Relaxed structures from a DFT study of the ligand transfer F* + AlCl(CH3)2 → Cl* + AlF(CH3)2, which hands Cl to a top Li atom (originally bonded to 5 F) on LiF(100)

They can include metastable forms and reference structures, such as a clean host or a free molecule. Learned potentials proposed many of the starting structures, and made any amorphous part.

A slab (AlC2ClF75H6Li75), relaxed in r2SCAN+rVV10 with the first 60 atoms held:
160
Lattice="11.5842 0 0 -5.4514 10.2214 0 0 0 25" pbc="T T F"
F 0 0 6
F 2.726 0.682 6.001
F 5.452 1.363 6.001
F 8.177 2.044 6.001
F -0.681 2.726 6
F 2.045 3.407 6.001
F 4.77 4.088 6
F 7.496 4.77 6
F -1.363 5.451 6
F 1.363 6.133 6.001
F 4.089 6.814 6
F 6.814 7.496 6
F -2.044 8.177 6
F 0.682 8.859 6
F 3.407 9.54 6
Li 7.155 0.34 6.057
Li 9.881 1.022 6.057
Li 1.022 1.703 6.057
Li 3.748 2.385 6.057
Li 6.473 3.066 6.057
Li 9.199 3.748 6.058
Li 0.341 4.429 6.057
Li 3.066 5.111 6.057
Li 5.792 5.792 6.057
Li -3.066 6.473 6.057
Li -0.341 7.155 6.058
Li 2.385 7.836 6.057
Li 5.111 8.518 6.057
Li -3.748 9.199 6.057
Li -1.022 9.881 6.058
Li 0 0 7.998
F 7.155 0.341 8.009
Li 2.725 0.681 7.998
F 9.881 1.022 8.008
Li 5.451 1.363 7.999
F 1.023 1.704 8.008
Li 8.177 2.044 7.998
F 3.748 2.385 8.009
Li -0.682 2.725 7.998
F 6.474 3.067 8.008
Li 2.044 3.407 7.998
F 9.2 3.748 8.008
Li 4.77 4.088 7.998
F 0.341 4.429 8.008
Li 7.495 4.77 7.998
F 3.067 5.111 8.009
Li -1.363 5.451 7.998
F 5.793 5.792 8.008
Li 1.363 6.133 7.998
F -3.066 6.474 8.008
Li 4.088 6.814 7.998
F -0.34 7.155 8.008
Li 6.814 7.495 7.998
F 2.385 7.837 8.009
Li -2.045 8.177 7.998
F 5.111 8.518 8.008
Li 0.681 8.858 7.998
F -3.747 9.199 8.008
Li 3.407 9.54 7.998
F -1.022 9.881 8.008
Li 7.155 0.344 9.995
F 2.723 0.683 9.991
Li 9.88 1.024 9.996
F 5.45 1.364 9.99
Li 1.023 1.703 9.994
F 8.177 2.042 9.99
Li 3.75 2.386 9.998
F -0.677 2.723 9.988
Li 6.472 3.065 9.999
F 2.048 3.414 9.997
Li 9.202 3.746 9.994
F 4.769 4.097 10
Li 0.339 4.429 9.995
F 7.492 4.773 9.997
Li 3.063 5.101 9.989
F -1.361 5.453 9.991
Li 5.804 5.786 9.993
F 1.371 6.135 9.996
Li -3.067 6.476 9.999
F 4.09 6.814 9.98
Li -0.344 7.154 9.994
F 6.806 7.493 9.999
Li 2.377 7.841 9.987
F -2.046 8.178 9.991
Li 5.118 8.526 9.989
F 0.685 8.856 9.995
Li -3.748 9.197 9.999
F 3.409 9.532 9.997
Li -1.027 9.884 9.994
F 6.129 10.215 9.997
Li 4.103 6.808 11.874
Li 0.004 0.005 11.99
F 7.151 0.335 11.972
Li 2.723 0.683 11.992
F 9.883 1.016 11.975
Li 5.448 1.369 11.991
F 1.022 1.705 11.971
Li 8.177 2.046 11.99
F 3.742 2.388 11.975
Li -0.68 2.725 11.989
F 6.473 3.064 11.974
Li 2.041 3.401 11.988
F 9.212 3.741 11.961
Li 4.776 4.097 12.014
F 0.347 4.43 11.975
Li 7.503 4.765 11.988
F 3.082 5.142 12.012
Li -1.365 5.45 11.989
F 5.767 5.808 12.02
Li 1.361 6.131 11.994
F -3.065 6.476 11.975
F -0.338 7.161 11.971
Li 6.809 7.487 12.02
F 2.413 7.819 12.002
Li -2.052 8.176 11.99
F 5.091 8.49 12.016
Li 0.666 8.868 11.98
F -3.753 9.202 11.976
Li 3.409 9.542 11.996
F -1.026 9.883 11.972
Li 7.15 0.358 13.93
Li 9.872 1.04 13.944
Li 1.02 1.706 13.939
Li 3.756 2.374 13.941
Li 9.208 3.743 13.932
Li 0.323 4.43 13.943
F 7.549 4.738 13.924
Li -0.359 7.151 13.931
Li 2.282 7.895 13.931
Li -3.733 9.198 13.94
Li -1.03 9.885 13.937
F 0.008 0.025 13.976
F 2.728 0.681 13.98
F 5.451 1.363 13.978
F 8.179 2.031 13.978
F -0.686 2.729 13.977
Li 6.478 3.058 13.959
F 2.027 3.393 13.984
F 4.749 4.088 13.959
Li 3.004 5.017 13.979
F -1.35 5.457 13.977
F 1.373 6.148 13.951
Li -3.056 6.473 13.959
F 6.806 7.511 13.968
F -2.045 8.177 13.979
Li 5.163 8.623 13.995
F 0.663 8.868 13.982
F 3.394 9.525 13.954
Li 5.94 5.699 14.082
F 4.08 6.824 14.474
Al 4.181 6.816 16.306
H 5.367 9.147 16.31
H 2.485 4.85 16.436
Cl 5.983 5.62 16.599
H 3.642 9.339 16.626
H 1.646 6.381 16.667
C 4.501 8.684 16.799
C 2.579 5.85 16.877
H 4.721 8.725 17.871
H 2.617 5.692 17.96

A slab (AlC2ClF75H6Li75), relaxed in r2SCAN+rVV10 with the first 60 atoms held:
160
Lattice="11.5842 0 0 -5.4514 10.2214 0 0 0 25" pbc="T T F"
F 0 0 6
F 2.726 0.682 6.001
F 5.452 1.363 6.001
F 8.177 2.044 6.001
F -0.681 2.726 6
F 2.045 3.407 6.001
F 4.77 4.088 6
F 7.496 4.77 6
F -1.363 5.451 6
F 1.363 6.133 6.001
F 4.089 6.814 6
F 6.814 7.496 6
F -2.044 8.177 6
F 0.682 8.859 6
F 3.407 9.54 6
Li 7.155 0.34 6.057
Li 9.881 1.022 6.057
Li 1.022 1.703 6.057
Li 3.748 2.385 6.057
Li 6.473 3.066 6.057
Li 9.199 3.748 6.058
Li 0.341 4.429 6.057
Li 3.066 5.111 6.057
Li 5.792 5.792 6.057
Li -3.066 6.473 6.057
Li -0.341 7.155 6.058
Li 2.385 7.836 6.057
Li 5.111 8.518 6.057
Li -3.748 9.199 6.057
Li -1.022 9.881 6.058
Li 0 0 7.998
F 7.155 0.341 8.009
Li 2.725 0.681 7.998
F 9.881 1.022 8.008
Li 5.451 1.363 7.999
F 1.023 1.704 8.008
Li 8.177 2.044 7.998
F 3.748 2.385 8.009
Li -0.682 2.725 7.998
F 6.474 3.067 8.008
Li 2.044 3.407 7.998
F 9.2 3.748 8.008
Li 4.77 4.088 7.998
F 0.341 4.429 8.008
Li 7.495 4.77 7.998
F 3.067 5.111 8.009
Li -1.363 5.451 7.998
F 5.793 5.792 8.008
Li 1.363 6.133 7.998
F -3.066 6.474 8.008
Li 4.088 6.814 7.998
F -0.34 7.155 8.008
Li 6.814 7.495 7.998
F 2.385 7.837 8.009
Li -2.045 8.177 7.998
F 5.111 8.518 8.008
Li 0.681 8.858 7.998
F -3.747 9.199 8.008
Li 3.407 9.54 7.998
F -1.022 9.881 8.008
Li 7.147 0.346 9.987
F 2.724 0.683 9.991
Li 9.888 1.03 9.99
F 5.456 1.361 9.995
Li 1.022 1.701 9.999
F 8.179 2.037 9.996
Li 3.743 2.388 9.993
F -0.685 2.719 9.997
Li 6.473 3.07 9.994
F 2.042 3.409 9.991
Li 9.198 3.75 9.996
F 4.768 4.089 9.991
Li 0.341 4.429 9.994
F 7.496 4.768 9.99
Li 3.068 5.112 9.999
F -1.359 5.449 9.988
Li 5.79 5.791 9.999
F 1.367 6.14 9.997
Li -3.063 6.472 9.994
F 4.087 6.823 9.999
Li -0.343 7.155 9.996
F 6.81 7.498 9.996
Li 2.382 7.827 9.99
F -2.042 8.178 9.99
Li 5.122 8.511 9.993
F 0.689 8.861 9.996
Li -3.747 9.202 9.999
F 3.409 9.539 9.98
Li -1.025 9.879 9.995
F 6.125 10.219 10
Li 3.421 9.532 11.874
F 7.183 0.324 12.002
Li 2.718 0.681 11.99
F 9.86 0.994 12.015
Li 5.436 1.372 11.98
F 1.017 1.707 11.976
Li 8.179 2.046 11.994
F 3.744 2.387 11.972
Li -0.678 2.731 11.99
F 6.469 3.061 11.971
Li 2.042 3.409 11.991
F 9.201 3.742 11.974
Li 4.767 4.096 11.99
F 0.34 4.43 11.972
Li 7.496 4.772 11.99
F 3.061 5.114 11.976
Li -1.361 5.451 11.989
F 5.791 5.79 11.974
Li 1.36 6.127 11.99
F -3.053 6.466 11.962
Li 4.095 6.823 12.016
F -0.334 7.156 11.975
Li 6.822 7.491 11.987
F 2.4 7.868 12.014
Li -2.046 8.176 11.99
F 5.086 8.533 12.018
Li 0.681 8.856 11.995
F -3.746 9.201 11.974
F -1.019 9.887 11.971
Li 6.128 10.212 12.017
Li 7.053 0.402 13.932
Li 1.037 1.702 13.942
Li 3.74 2.39 13.937
Li 6.468 3.086 13.93
Li 9.19 3.764 13.945
Li 0.338 4.431 13.94
Li 3.075 5.099 13.941
Li -3.057 6.468 13.933
Li -0.358 7.156 13.945
F 6.868 7.464 13.924
Li -1.041 9.877 13.931
F -0.009 0.016 13.966
F 2.725 0.682 13.979
Li 9.933 1.124 13.99
F 5.434 1.373 13.982
F 8.165 2.029 13.952
F -0.675 2.749 13.98
F 2.046 3.406 13.982
F 4.77 4.089 13.979
F 7.497 4.756 13.978
F -1.367 5.455 13.978
Li 5.797 5.784 13.96
F 1.346 6.117 13.983
F 4.069 6.814 13.963
Li 2.321 7.743 13.987
F -2.031 8.182 13.978
F 0.691 8.875 13.955
Li -3.738 9.199 13.959
Li 5.261 8.427 14.082
F 3.398 9.544 14.475
Al 3.487 9.505 16.308
H 10.053 1.64 16.371
H 1.854 7.476 16.382
H 8.311 1.785 16.602
Cl 5.327 8.368 16.596
H 0.971 8.971 16.68
C 9.178 1.157 16.823
C 1.923 8.463 16.855
H 9.343 1.212 17.904
H 1.986 8.267 17.931

A slab (ClF74Li75), relaxed in r2SCAN+rVV10 with the first 60 atoms held:
150
Lattice="11.5842 0 0 -5.4514 10.2214 0 0 0 25" pbc="T T F"
F 0 0 6
F 2.726 0.682 6.001
F 5.452 1.363 6.001
F 8.177 2.044 6.001
F -0.681 2.726 6
F 2.045 3.407 6.001
F 4.77 4.088 6
F 7.496 4.77 6
F -1.363 5.451 6
F 1.363 6.133 6.001
F 4.089 6.814 6
F 6.814 7.496 6
F -2.044 8.177 6
F 0.682 8.859 6
F 3.407 9.54 6
Li 7.155 0.34 6.057
Li 9.881 1.022 6.057
Li 1.022 1.703 6.057
Li 3.748 2.385 6.057
Li 6.473 3.066 6.057
Li 9.199 3.748 6.058
Li 0.341 4.429 6.057
Li 3.066 5.111 6.057
Li 5.792 5.792 6.057
Li -3.066 6.473 6.057
Li -0.341 7.155 6.058
Li 2.385 7.836 6.057
Li 5.111 8.518 6.057
Li -3.748 9.199 6.057
Li -1.022 9.881 6.058
Li 0 0 7.998
F 7.155 0.341 8.009
Li 2.725 0.681 7.998
F 9.881 1.022 8.008
Li 5.451 1.363 7.999
F 1.023 1.704 8.008
Li 8.177 2.044 7.998
F 3.748 2.385 8.009
Li -0.682 2.725 7.998
F 6.474 3.067 8.008
Li 2.044 3.407 7.998
F 9.2 3.748 8.008
Li 4.77 4.088 7.998
F 0.341 4.429 8.008
Li 7.495 4.77 7.998
F 3.067 5.111 8.009
Li -1.363 5.451 7.998
F 5.793 5.792 8.008
Li 1.363 6.133 7.998
F -3.066 6.474 8.008
Li 4.088 6.814 7.998
F -0.34 7.155 8.008
Li 6.814 7.495 7.998
F 2.385 7.837 8.009
Li -2.045 8.177 7.998
F 5.111 8.518 8.008
Li 0.681 8.858 7.998
F -3.747 9.199 8.008
Li 3.407 9.54 7.998
F -1.022 9.881 8.008
Li 7.156 0.343 9.994
F 2.72 0.683 9.984
Li 9.88 1.024 9.996
F 5.448 1.361 9.987
Li 1.02 1.704 9.995
F 8.175 2.043 9.986
Li 3.748 2.383 9.993
F -0.681 2.722 9.985
Li 6.47 3.066 9.995
F 2.044 3.414 9.998
Li 9.199 3.748 9.991
F 4.768 4.095 9.999
Li 0.34 4.431 9.995
F 7.489 4.776 9.995
Li 3.062 5.103 9.996
F -1.361 5.451 9.987
Li 5.798 5.79 9.994
F 1.373 6.136 10.002
Li -3.067 6.478 9.994
F 4.089 6.818 9.993
Li -0.339 7.154 9.993
F 6.806 7.494 10
Li 2.381 7.842 9.997
F -2.041 8.179 9.986
Li 5.118 8.525 9.996
F 0.694 8.854 9.995
Li -3.743 9.199 9.995
F 3.414 9.532 10
Li -1.022 9.881 9.989
F 6.129 10.216 9.995
Li 4.09 6.816 11.901
Li 0.004 0.003 11.992
F 7.151 0.34 11.966
Li 2.725 0.682 11.981
F 9.887 1.025 11.968
Li 5.451 1.36 11.98
F 1.022 1.703 11.973
Li 8.178 2.046 11.978
F 3.741 2.381 11.968
Li -0.681 2.726 11.985
F 6.479 3.069 11.963
Li 2.039 3.4 11.989
F 9.201 3.747 11.965
Li 4.767 4.09 12.015
F 0.34 4.421 11.969
Li 7.499 4.766 11.989
F 3.082 5.136 12.029
Li -1.365 5.449 11.977
F 5.767 5.809 12.029
Li 1.363 6.135 12.015
F -3.067 6.469 11.965
F -0.342 7.16 11.963
Li 6.813 7.498 12.019
F 2.41 7.823 12.032
Li -2.044 8.178 11.977
F 5.099 8.498 12.032
Li 0.678 8.861 11.986
F -3.746 9.206 11.967
Li 3.41 9.541 12.016
F -1.024 9.882 11.96
Li 7.158 0.364 13.923
Li 9.862 1.058 13.926
Li 1.025 1.704 13.936
Li 3.765 2.353 13.927
Li 6.473 3.04 13.921
Li 9.194 3.752 13.927
Li 0.306 4.43 13.927
Li -3.044 6.485 13.923
Li -0.36 7.145 13.922
Li -3.717 9.2 13.924
Li -1.019 9.878 13.921
F 0.02 0.035 13.991
F 2.737 0.673 13.979
F 5.459 1.347 13.969
F 8.172 2.06 13.971
F -0.694 2.736 13.982
F 2.026 3.376 13.99
F 4.784 4.017 13.959
F 7.518 4.753 13.987
Li 2.993 4.986 14.021
F -1.382 5.452 13.973
Li 5.914 5.721 14.022
F 1.296 6.115 13.958
F 6.883 7.519 13.961
Li 2.266 7.904 14.021
F -2.026 8.179 13.971
Li 5.183 8.644 14.024
F 0.656 8.873 13.985
F 3.392 9.608 13.962
Cl 4.093 6.812 15.06

A slab (AlC2ClF75H6Li75), relaxed in r2SCAN+rVV10 with the first 60 atoms held:
160
Lattice="11.5842 0 0 -5.4514 10.2214 0 0 0 25" pbc="T T F"
F 0 0 6
F 2.726 0.682 6.001
F 5.452 1.363 6.001
F 8.177 2.044 6.001
F -0.681 2.726 6
F 2.045 3.407 6.001
F 4.77 4.088 6
F 7.496 4.77 6
F -1.363 5.451 6
F 1.363 6.133 6.001
F 4.089 6.814 6
F 6.814 7.496 6
F -2.044 8.177 6
F 0.682 8.859 6
F 3.407 9.54 6
Li 7.155 0.34 6.057
Li 9.881 1.022 6.057
Li 1.022 1.703 6.057
Li 3.748 2.385 6.057
Li 6.473 3.066 6.057
Li 9.199 3.748 6.058
Li 0.341 4.429 6.057
Li 3.066 5.111 6.057
Li 5.792 5.792 6.057
Li -3.066 6.473 6.057
Li -0.341 7.155 6.058
Li 2.385 7.836 6.057
Li 5.111 8.518 6.057
Li -3.748 9.199 6.057
Li -1.022 9.881 6.058
Li 0 0 7.998
F 7.155 0.341 8.009
Li 2.725 0.681 7.998
F 9.881 1.022 8.008
Li 5.451 1.363 7.999
F 1.023 1.704 8.008
Li 8.177 2.044 7.998
F 3.748 2.385 8.009
Li -0.682 2.725 7.998
F 6.474 3.067 8.008
Li 2.044 3.407 7.998
F 9.2 3.748 8.008
Li 4.77 4.088 7.998
F 0.341 4.429 8.008
Li 7.495 4.77 7.998
F 3.067 5.111 8.009
Li -1.363 5.451 7.998
F 5.793 5.792 8.008
Li 1.363 6.133 7.998
F -3.066 6.474 8.008
Li 4.088 6.814 7.998
F -0.34 7.155 8.008
Li 6.814 7.495 7.998
F 2.385 7.837 8.009
Li -2.045 8.177 7.998
F 5.111 8.518 8.008
Li 0.681 8.858 7.998
F -3.747 9.199 8.008
Li 3.407 9.54 7.998
F -1.022 9.881 8.008
Li 7.154 0.343 9.994
F 2.726 0.684 9.981
Li 9.88 1.024 9.99
F 5.45 1.365 9.982
Li 1.025 1.705 9.995
F 8.177 2.042 9.979
Li 3.744 2.385 9.999
F -0.674 2.731 9.985
Li 6.472 3.066 9.993
F 2.048 3.423 10.003
Li 9.2 3.75 9.991
F 4.759 4.102 10.006
Li 0.338 4.422 10
F 7.488 4.774 9.988
Li 3.069 5.099 9.995
F -1.35 5.455 9.991
Li 5.797 5.791 10.001
F 1.377 6.134 10.002
Li -3.066 6.473 9.994
F 4.078 6.81 10.01
Li -0.345 7.155 9.996
F 6.802 7.494 9.994
Li 2.383 7.843 9.992
F -2.037 8.174 9.989
Li 5.115 8.523 9.999
F 0.69 8.846 10
Li -3.747 9.201 9.992
F 3.403 9.521 10
Li -1.023 9.883 9.992
F 6.128 10.216 9.987
F 9.878 1.017 11.941
F 9.196 3.748 11.948
Li 1.356 6.113 11.933
F -3.066 6.477 11.944
Li 0.009 0.02 11.979
F 7.148 0.339 11.956
Li 2.724 0.683 11.98
Li 5.448 1.361 11.975
F 1.026 1.704 11.959
Li 8.181 2.054 11.973
F 3.744 2.383 11.966
Li -0.686 2.726 11.977
F 6.475 3.066 11.956
Li 2.022 3.4 12.024
Li 4.773 4.079 12.014
F 0.358 4.446 12.01
Li 7.512 4.764 11.979
Li -1.353 5.444 12
F 5.769 5.8 12.021
Li 4.088 6.813 11.957
F -0.3 7.145 12.011
Li 6.824 7.501 11.999
Li -2.044 8.179 11.978
F 5.097 8.504 12.017
Li 0.671 8.86 11.998
F -3.747 9.21 11.951
Li 3.413 9.559 11.997
F -1.021 9.878 11.958
F 3.05 5.143 12.089
F 2.39 7.798 12.077
Li 7.144 0.409 13.916
Li 9.854 1.059 13.917
Li 3.762 2.319 13.933
F -0.736 2.665 13.899
Li 6.476 3.046 13.926
F -1.412 5.475 13.912
Li -3.048 6.484 13.911
F 6.898 7.518 13.934
F -2.042 8.199 13.947
Li -3.707 9.207 13.92
F 3.387 9.652 13.947
Li -1.02 9.883 13.937
F 0.034 0.027 13.969
F 2.741 0.667 13.965
F 5.454 1.343 13.961
Li 1.02 1.691 13.953
F 8.151 2.071 13.957
F 2.038 3.349 13.987
Li 9.187 3.754 13.952
F 4.796 4.001 13.967
F 7.517 4.757 13.967
Li 5.947 5.734 13.991
Li -0.439 7.191 14.01
Li 2.332 8.08 14.023
Li 5.236 8.658 13.979
F 0.665 8.878 13.974
Li 0.18 4.263 14.124
Li 3.103 4.874 14.071
F 1.243 6.066 14.498
Cl 4.105 6.854 14.876
F 0.006 4.371 16.003
H -1.074 7.478 16.247
Al 0.937 5.779 16.298
H 0.413 8.284 16.736
H 3.164 4.531 16.765
C -0.139 7.342 16.803
C 2.522 5.24 17.299
H 3.163 6.065 17.616
H -0.44 7.241 17.852
H 2.186 4.719 18.203

A slab (AlC2ClF75H6Li75), relaxed in r2SCAN+rVV10 with the first 60 atoms held:
160
Lattice="11.5842 0 0 -5.4514 10.2214 0 0 0 25" pbc="T T F"
F 0 0 6
F 2.726 0.682 6.001
F 5.452 1.363 6.001
F 8.177 2.044 6.001
F -0.681 2.726 6
F 2.045 3.407 6.001
F 4.77 4.088 6
F 7.496 4.77 6
F -1.363 5.451 6
F 1.363 6.133 6.001
F 4.089 6.814 6
F 6.814 7.496 6
F -2.044 8.177 6
F 0.682 8.859 6
F 3.407 9.54 6
Li 7.155 0.34 6.057
Li 9.881 1.022 6.057
Li 1.022 1.703 6.057
Li 3.748 2.385 6.057
Li 6.473 3.066 6.057
Li 9.199 3.748 6.058
Li 0.341 4.429 6.057
Li 3.066 5.111 6.057
Li 5.792 5.792 6.057
Li -3.066 6.473 6.057
Li -0.341 7.155 6.058
Li 2.385 7.836 6.057
Li 5.111 8.518 6.057
Li -3.748 9.199 6.057
Li -1.022 9.881 6.058
Li 0 0 7.998
F 7.155 0.341 8.009
Li 2.725 0.681 7.998
F 9.881 1.022 8.008
Li 5.451 1.363 7.999
F 1.023 1.704 8.008
Li 8.177 2.044 7.998
F 3.748 2.385 8.009
Li -0.682 2.725 7.998
F 6.474 3.067 8.008
Li 2.044 3.407 7.998
F 9.2 3.748 8.008
Li 4.77 4.088 7.998
F 0.341 4.429 8.008
Li 7.495 4.77 7.998
F 3.067 5.111 8.009
Li -1.363 5.451 7.998
F 5.793 5.792 8.008
Li 1.363 6.133 7.998
F -3.066 6.474 8.008
Li 4.088 6.814 7.998
F -0.34 7.155 8.008
Li 6.814 7.495 7.998
F 2.385 7.837 8.009
Li -2.045 8.177 7.998
F 5.111 8.518 8.008
Li 0.681 8.858 7.998
F -3.747 9.199 8.008
Li 3.407 9.54 7.998
F -1.022 9.881 8.008
Li 7.149 0.336 9.991
F 2.724 0.682 9.985
Li 9.883 1.024 9.992
F 5.458 1.361 9.991
Li 1.024 1.704 9.993
F 8.18 2.034 9.991
Li 3.746 2.386 9.993
F -0.681 2.718 9.992
Li 6.47 3.068 9.992
F 2.045 3.413 9.996
Li 9.201 3.748 9.986
F 4.763 4.099 10
Li 0.347 4.44 9.999
F 7.488 4.774 9.989
Li 3.06 5.115 10.006
F -1.36 5.451 9.982
Li 5.786 5.793 10.005
F 1.37 6.131 9.996
Li -3.066 6.476 9.99
F 4.095 6.819 10.007
Li -0.331 7.156 9.996
F 6.8 7.501 10.006
Li 2.373 7.824 9.997
F -2.046 8.177 9.985
Li 5.117 8.514 9.989
F 0.688 8.861 9.991
Li -3.747 9.202 9.994
F 3.417 9.537 9.986
Li -1.014 9.875 9.996
F 6.123 10.214 10.003
F 9.207 3.749 11.945
Li 3.39 9.503 11.904
Li 0.004 0.012 12
F 7.19 0.317 12.014
Li 2.731 0.682 11.976
F 9.869 0.991 12.01
Li 5.448 1.357 11.975
F 1.015 1.706 11.969
Li 8.176 2.048 11.977
F 3.737 2.379 11.959
Li -0.677 2.737 11.978
F 6.473 3.065 11.95
Li 2.032 3.402 11.984
Li 4.766 4.083 12.002
F 0.34 4.429 11.976
Li 7.503 4.764 11.97
F 3.062 5.128 12.039
Li -1.363 5.446 11.965
F 5.774 5.81 12.021
F -3.065 6.472 11.954
Li 4.054 6.839 11.994
F -0.342 7.152 11.966
Li 6.822 7.497 12.007
F 2.408 7.844 11.96
Li -2.038 8.184 11.965
Li 0.725 8.832 12.036
F -3.747 9.21 11.965
F -1.013 9.878 11.963
Li 1.379 6.171 12.054
F 5.077 8.531 12.088
Li 9.909 1.157 13.949
F 5.443 1.351 13.948
Li 1.044 1.704 13.939
F 8.172 2.104 13.904
Li 3.766 2.345 13.924
Li 6.477 3.048 13.93
Li 9.178 3.771 13.913
F 4.787 4.003 13.945
Li 0.285 4.42 13.943
Li -3.052 6.484 13.919
Li -0.432 7.126 13.892
Li -3.669 9.215 13.928
Li -1.013 9.869 13.93
F 0.034 0.051 13.984
Li 7.087 0.423 13.974
F 2.745 0.673 13.968
F -0.688 2.754 13.979
F 2.026 3.361 13.986
F 7.516 4.761 13.964
Li 3 4.941 13.993
F -1.411 5.448 13.955
Li 5.918 5.679 13.974
F 1.223 6.084 14.044
F 6.92 7.529 13.959
F -2.026 8.181 13.955
F 0.651 8.861 13.994
Li 5.362 8.609 14.063
F 3.397 9.854 14.589
Cl 4.099 6.821 14.801
Li 1.914 7.686 14.753
H 6.62 1.283 16.279
F 2.099 8.456 16.428
Al 3.159 9.807 16.397
H 8.119 2.122 16.672
C 7.566 1.191 16.827
H 5.458 8.668 16.803
H 11.042 0.199 16.95
C 4.942 9.563 17.161
H 7.289 1.167 17.887
H 4.899 9.476 18.251
